{"compound": "Si5C3Ge2", "space_group": "R3m, no. 160", "method": "AM05", "remark": "doubtful: it includes the strain energy of another functional's geometry", "formation energy [eV per atom]": 0.81}
{"compound": "Cu6MoTi", "space_group": "Pmm2, no. 25", "method": "PET-OMAD-S (machine-learned potential)", "formation energy [eV per atom]": 0.09}
{"compound": "Na6SbAsO8", "space_group": "P23, no. 195", "method": "LDA", "remark": "doubtful: it includes the strain energy of another functional's geometry", "formation energy [eV per atom]": -1.80}
{"compound": "Hf3Si3N8", "space_group": "P31c, no. 159", "method": "PBE", "remark": "doubtful: it includes the strain energy of another functional's geometry", "formation energy [eV per atom]": -1.26}
{"compound": "CuSbF2Br2", "space_group": "Pmn21, no. 31", "method": "r2SCAN", "remark": "doubtful: it includes the strain energy of another functional's geometry", "formation energy [eV per atom]": -1.26}
{"compound": "Rb2Ag2Ti2PN3", "space_group": "Fmm2", "method": "PBEsol", "formation energy [eV per atom]": -0.33}
{"compound": "TiCoLu2O6", "space_group": "Fm-3m, no. 225", "method": "r2SCAN", "remark": "doubtful: it includes the strain energy of another functional's geometry", "formation energy [eV per atom]": -2.73}
{"compound": "Ti2ZrHf3N6", "space_group": "P-1, no. 2", "method": "PBEsol", "remark": "doubtful: it relaxed to a cell whose proportions differ from the given one's by over 8%", "formation energy [eV per atom]": -1.87}
{"compound": "AlInO3", "space_group": "R3, no. 146", "method": "SevenNet-l3i5 (machine-learned potential)", "formation energy [eV per atom]": -2.18}
{"compound": "TaCoBa2O6", "space_group": "P4/mmm, no. 123", "method": "PBE", "formation energy [eV per atom]": -2.48}
{"compound": "MoAs2", "space_group": "C2/m, no. 12", "system": "C2/m starting geometry", "method": "optB88-vdW", "remark": "doubtful: it includes the strain energy of another functional's geometry", "formation energy [eV per atom]": -0.19}
{"compound": "24R-SiC", "space_group": "R3m", "measured": "SiC (phase not stated): formation enthalpy -65.3 kJ/mol (298 K)", "method": "PET-MAD-S 1.6 (machine-learned potential)", "formation energy [eV per atom]": -0.34}